1. zinc-blende GaP in F-43m, Sc on Ga's site, charge 0, atom: Ga with 4 P at 2.36 Å, 5.4 Å from the defect: PBEsol ΔSCF on r²SCAN geometries (remark: such values missed their lab check, which had only other elements; one k-point can split like atoms by about 0.3 eV) binding-energy shift of the Ga 2p photoemission peak from its position in the defect-free material 0.01 eV
2. aminated monoclinic HfO2(001) covered with bridging NH2 (3.8 per nm²) and bridging OH (3.8 per nm²), band of the symmetric N-H stretch of NH2 bonded to two Hf (3 modes per cell) at the reacting site before the step N-H* + HfCl4 → N-HfCl3* + HCl, cell area 1.1 nm²: rev-vdW-DF2 (remark: not checked against measurements) IR intensity per cell from the dynamic dipole normal to the surface 4.1 km/mol
3. In-Ga-Zn oxide (amorphous, 2:1:1 metal atomic ratio), O atom (bonded to 2 In and 1 Ga; 3.79 Å from the defect) at interstitial H (charge -1; as a hydroxyl; nearest metals Zn at 2.4 Å, Zn at 2.4 Å, Ga at 2.8 Å, In at 2.9 Å and Ga at 3.0 Å): LAK on r²SCAN geometries (remark: such values missed their lab check; a learned potential made the glass; it may ionize in a larger cell; metals trap two of the electrons, and in HSE06 such forms are almost never as stable as charge +1) ¹⁷O quadrupolar coupling constant C_Q 4.90 MHz
4. the aqueous cleavage of the Si-Si bond of SiH2(NH2)-SiH3 (a cluster model of silicon-rich nitride) by F⁻, 3 further explicit waters, etchant at 1 mol/L, an alternative to the lowest path found, associative path: ωB97M-V/SMD//B3LYP-D4 (remark: this method missed its lab check; rough, as a constrained structure stands in for a saddle) activation free energy at 25 °C (largest rise from the reactants or any earlier minimum) 69.8 kJ/mol
5. short-circuited metal-insulator-metal stack (metal: Pd(001), insulator: wurtzite AlN(0001)), single-domain film of 8 cation layers, abrupt interfaces, fcc-Pd coherently strained to the film: RPBE on r²SCAN+rVV10 geometries (remark: the same calculation in HSE06 missed its lab check) electron barrier height for polarization directed away from the interface 3.17 eV, n-type SBH (polarization into the interface) 2.72 eV, hole barrier Φh at the interface with negative bound polarization charge 1.15 eV, φBp at the interface where P points from the film into the electrode 1.61 eV
6. cubic Rh (elemental rhodium) in Fm-3m, Ti_Rh-H_i pair, cell with 108 lattice sites, defect–defect distance 1.90 Å, 3 bridging host atoms, H 3-fold coordinated to Rh: r²SCAN (remark: not checked against measurements) E_bind (> 0 attractive, < 0 repulsive) -0.204 eV
7. cubic AlP (aluminum monophosphide) in F-43m, pure shear stress on the (111) plane in the [1-10] direction: r²SCAN lowest Christoffel eigenvalue ρv² over all propagation directions at 31.5% shear strain 4.7 GPa
8. SiHCl2 on NbSi2(10-12) with Si termination and an I precoverage of 5.2 per nm², surface cell area 1.53 nm²: RPBE//rev-vdW-DF2 (remark: the same calculation in rev-vdW-DF2 missed its lab check on clean surfaces) E_f [HCl(g)/SiH4(g)/H2(g) reference] -1.03 eV, coverage-induced change in adsorption energy from the clean surface (positive if weaker) 0.52 eV
9. o-Hf0.5Zr0.5O2(100)/a-SiO2 heterostructure, Zr atom (bonded to 7 O at 2.05 to 2.45 Å; 2.4 Å from the defect's centre; 4.2 Å into the orthorhombic Hf0.5Zr0.5O2 from the interface) at an O vacancy (charge +2; 3.0 Å into the orthorhombic Hf0.5Zr0.5O2 from the interface) in a stack: HSE06 (remark: one small model of the interface; the alloy is an ordered stand-in) ground-state intrinsic atomic orbital charge q_IAO of Zr 1.60 e
10. amorphous InGaZnO4 (cooled at 3 K/ps), O atom (bonded to 1 In, 1 Ga and 1 Zn; 3.08 Å from the defect) at an O vacancy with one H 3.7 Å away (charge -1; as H on metal; the missing O was bonded to 1 In, 1 Ga and 2 Zn; the metals nearest to the vacant site are Ga at 1.2 Å, Ga at 1.7 Å, Ga at 2.8 Å, Zn at 3.0 Å and In at 3.3 Å): HSE06 on r²SCAN geometries (remark: such values missed their lab check; a learned potential made the glass; it may ionize in a larger cell; metals trap two of the electrons, and in HSE06 such forms are almost never as stable as charge +1) ¹⁷O quadrupolar coupling constant C_Q 5.46 MHz
11. atomic H on the Al-terminated γ-TiAl(110) surface, indices of the four-atom cell, the most weakly bound atom of an adsorbed layer of 10.2 H atoms/nm² (7 per cell), with the others left on the surface, most stable site: rev-vdW-DF2 maximum host-atom displacement induced by all H atoms in the cell 0.42 Å, elastic energy stored in the cell's host lattice by all its hydrogen atoms 0.47 eV
12. O vacancy near the interface of a-Al2O3 on In2O3(001) in the bixbyite (Ia-3) structure, at a depth of 7.2 Å inside the bixbyite In2O3, measured from interface 2, with 4 In nearest neighbours: HSE06 (remark: one site in one model; shallow levels aren't counted) equilibrium charge state at any Fermi energy within the band gap of bixbyite-phase In2O3 2 e
13. ZrSSe/PtSe2 van der Waals bilayer in AbC BcA stacking, upper ZrSSe layer with S facing PtSe2, Se facing vacuum and Zr in between, stacking order: bottom → top, anions: uppercase, in-plane lattices: strained to match: rev-vdW-DF2 with spin-orbit coupling (remark: not checked against measurements) Γ-point valence band edge referenced to the upper vacuum level -5.780 eV, fraction of the VBM probability density in layer 1 from the bottom 92 %, fraction of the VBM probability density in layer 2 from the bottom 8 %, M-valley conduction band edge Ec relative to the vacuum level on the upper side -5.379 eV, layer 1 contribution to the CBM (layers counted from the bottom) 2 %, layer 2 contribution to the CBM (layers counted from the bottom) 98 %
14. Me-amd-covered Al/Ru-terminated RuAl(110), 1.01 nm² cell, Me-amd: N,N'-dimethylacetamidinate: rev-vdW-DF2 (remark: the surface itself rearranges; at best metastable in rev-vdW-DF2; a forced packing, past saturation) work function of the adsorbate-covered surface at 4.9 per nm² 3.02 eV, Δq_Bader per adsorbate (mean, negative for electron gain) at 4.9 nm⁻² -0.63 e
15. amorphous In-Zn-O with In:Zn = 1:2, Zn atom (with a share of the trapped electrons; neighbours O at 1.87, 1.89 and 1.89 Å; nearest metal Zn at 2.91 Å; 2.4 Å from the defect) at an O vacancy (charge 0; the missing O was bonded to 2 In and 2 Zn; nearest metals In at 1.5 Å, Zn at 1.9 Å, Zn at 2.4 Å, In at 2.5 Å and Zn at 2.9 Å): r²SCAN (remark: such values missed their lab check; a learned potential made the glass; includes a lasting rearrangement of the glass) ⁶⁷Zn quadrupole coupling constant (C_Q) 51.4 MHz, asymmetry parameter of the nuclear quadrupole interaction 0.16
16. BPSG with an atomic ratio B:P:Si = 3:2:14 (modeled as Si28B6P4O75), reaction Si-O + HBr → Si-Br + H-O of one molecule with one Si-O bond, in the reactant complex for cleavage of one typical Si–O bond (length 1.62 Å, Si–O–Si angle 142°, Si center bound to 4 O, departing O to 2 Si): r²SCAN+rVV10 (remark: the glass is a bond-switching model) net atomic charge on the attacked Si (Bader) 3.28 e, partial charge (Bader) on the leaving O -1.63 e, net Bader charge on the reacting molecule's Br -0.32 e, QTAIM charge of the transferred H atom 0.29 e
17. Ta4N3 in I4/mmm, Al on N's site, vacancy-ordered rock-salt structure, the lowest of the inequivalent sites: r²SCAN net Bader charge of aluminum 0.18 e, local magnetic moment on Al 0 μB, V_rel 13.6 Å³, d_min(Al-Ta) 2.41 Å, d_min(Al-N) 3.13 Å
18. CCHCC(ads) → CHCC(ads) + C(ads) on the mixed Al/Cu-terminated θ-CuAl2(101) surface: RPBE//rev-vdW-DF2 (remark: the surface itself rearranges) intrinsic activation energy of the surface step, from the adsorbed reactant 0.99 eV
19. glassy GeSe, reaction Ge-Ge + H2O → Ge-OH + H-Ge of one molecule with one Ge-Ge bond, one typical site, d(Ge–Ge) = 2.5 Å, attacked Ge bound to 2 Se + 2 Ge, leaving Ge to 2 Se + 2 Ge, ∠(attacked–leaving–neighbor) = 92°, 99°, 144°: PBE0-D3(BJ) on r²SCAN+rVV10 geometries (remark: not checked against measurements; a learned potential made the glass) energy of the unreacted molecule adjacent to the bond vs. the isolated molecule and guest-free glass -0.53 eV
20. SiO2(101) (α-cristobalite, 4.9 single silanols/nm²), band of the Si-O stretch of OH bonded to Hf and Si (mixed with the bend of OH bonded to Si; motion of the slab's own bonds; 2 modes per cell) at the reacting site after the step O-HfCl3* + H2 → O-HfHCl2* + HCl (earlier: HfCl4 binds at O-H and loses Cl as HCl), cell area 1.6 nm²: HSE06-D3(BJ) (remark: such values missed their lab check in r2SCAN+rVV10; the product may have lower forms; less sure, as it couples to atoms that were held) harmonic vibrational frequency (intensity-weighted average) 855 cm-1
21. RuO4 adsorbed on a bare MgO(100) slab, molecular adsorbate, areal density 0.71 nm⁻²: r²SCAN+rVV10 (remark: not checked against measurements; the gap nearly closes, so it's sensitive to the cell and method) electronic adsorption energy ΔE_ads, exothermic negative -1.04 eV
22. OH-terminated 4H-SiC(0001) (one OH per surface Si atom), band of the O-H stretch of hydrogen-bonded OH bonded to Si (9 modes per cell) at the reacting site before the step O-H* + MoO2Cl2 → O-MoO2Cl* + HCl, cell area 1.0 nm²: r²SCAN+rVV10 (remark: an idealized termination) average length of the stretching bonds 0.971 Å, longitudinal Cartesian force constant between the bonded atoms 45.4 eV/Å², d(H···O) 2.14 Å
23. cubic PtAl2 (platinum dialuminide) in Fm-3m, Sb impurity, chemical potentials bounded by the elemental phases or spontaneous vacancy formation, competing compounds not considered: RPBE on r²SCAN geometries (remark: the same calculation in r2SCAN missed its lab check) activation energy for Al-vacancy-mediated diffusion at equilibrium under Pt-rich conditions, referenced to the most stable site 1.68 eV, Q (V_Al mechanism, equilibrium, Al-rich, from the most stable site) 4.19 eV
24. a single Zn adatom at a B step (with a triangular microfacet) of Ir(111): transition-state theory on RPBE with r²SCAN+rVV10's prefactor (remark: the same calculation in r2SCAN+rVV10 missed its lab check on barriers) on-terrace surface-diffusion hopping rate per path at 25 °C 2.1e+10 s⁻¹, on-terrace surface-diffusion hopping rate per path at 100 °C 5.3e+10 s⁻¹